First-principles data

1. Sr₆CaZr(BO₃)₆(32̄1̄2) slab in R3̄, outermost layer O, subsurface O: r²SCAN shift of the outer O atoms toward the vacuum, relative to the slab midplane -0.66 Å
2. B2 RhAl(100) slab, outermost layer a half layer of Al, subsurface Rh: r²SCAN work function Φ 4.22 eV
3. Cu₂Cr₃GeS₈(101̄1) slab in R3̄m, outermost layer Cr, subsurface Cu: r²SCAN work function Φ 3.60 eV
4. Sc₇Ga₃N₂(100) slab in Cmmm, outermost layer Sc₇Ga₃N₂, subsurface Sc₇Ga₃N₂: r²SCAN direction-averaged surface stress (tensile positive) 2.0 N/m